DFT results

Task: estimate the HSE06 hybrid DFT result for Co7Rh [P-6m2, no. 187].
Answer: DOS within ~0.4 eV of E_F 0.349 states/eV per atom, spin polarisation of the electronic states near the Fermi level -47.01 % and largest atomic spin magnetic moment 2.207 μ_B

Q: What does HSE06 hybrid DFT give for a (11-20)-oriented surface of CdHg2MgTe4 [R3m, no. 160] (4.6 Å thick film)?
A: The ionization energy is 5.74 eV.

Q: What does HSE06 hybrid DFT give for a neutral vacant aluminum site in Al3Co2PdZr3 [P31m, no. 157] (27-site supercell, all Δμ = 0 relative to the elemental phases) (remark: doubtful: it includes the strain energy of another functional's geometry)?
A: The energy of formation is 2.69 eV.

Q: What does r2SCAN meta-GGA give for a (100)-oriented surface of FeMoO6Sr2 [I4/m, no. 87] (11.0 Å thick film) (remark: doubtful)?
A: The magnetic moment is 0.40 μB/atom.